[r2SCAN+rVV10] Ce3K4Se8Tl (space group R-3m): minimum Ce–Se interatomic distance = 2.94 angstrom, minimum Tl–Se interatomic distance = 3.02 angstrom, minimum K–Se interatomic distance = 3.26 angstrom
[r²SCAN] Cs4La3O8Y (space group R-3m): E_form = -2.81 eV atom⁻¹
[r²SCAN] As2P3SY6 (space group C2/m): density of states at the Fermi energy = 0.16 per eV per atom
[r²SCAN] LaRhSi2 (space group R-3m): absorption cross section per unit volume of a small sphere in water from 400 to 700 nm = 17 μm²/μm³, absorption cross section per unit volume of a small sphere in water from 700 to 1350 nm = 8.6 μm²/μm³
[r²SCAN] ordered Cs0.5Rb0.5Au (space group Amm2): calculated band gap = 0.37 eV
[r²SCAN] Y2TiInN (space group P4/mmm): absorption cross section per unit volume of a small sphere in water from 400 to 700 nm = 15 μm²/μm³, absorption cross section per unit volume of a small sphere in water from 700 to 1350 nm = 4.4 μm²/μm³
[r²SCAN] Ag2Ca3Zn9 (space group Immm): CIE 1976 lightness = 88, a* coordinate in CIELAB color space = 1, CIELAB yellow-blue coordinate b* = 5, C*ab = 5
[r2SCAN+rVV10 shifted to the HSE06 gap] C42H24N4 (space group P-1): refractive index at 589 nm at 17° to the c axis = 2.14, refractive index n at 16° from [100] (λ = 589 nm) = 1.54, refractive index for 589 nm light polarised at an angle of 26° to the b-axis = 2.17
[r²SCAN] K2PaF7 (space group C2/c): mh* (7° from c*) = 7.2 mₑ, hole effective mass at 7° from the a axis = 29 mₑ, hole effective mass along the b axis = 33 mₑ
[r2SCAN + SOC] C15H11ClN2O3 (space group P-1): valence-band spin splitting Δv = 0.00 meV, spin-splitting parameter α of the valence band = 0.00 eV Å, spin-splitting energy ΔE (CB) = 0.00 meV, conduction-band spin-splitting coefficient α = 0.00 eV Å
[r²SCAN] AgScSn (space group P-62m): mean Bader charge on scandium atoms = 1.52 e, mean Bader charge on silver atoms = -0.57 e, mean Bader charge on tin atoms = -0.95 e
[r²SCAN] Ag6Mg5Zn (space group Immm): volume per atom = 17.6 Å3/atom